ordered TlGaS1.5Te0.25Se0.25 (Cm) / r2SCAN / energy of mixing ΔE_mix (reference states: Tl2Ga2S3Te and Tl2Ga2S3Se, both in space group Pm) 1.853 meV per atom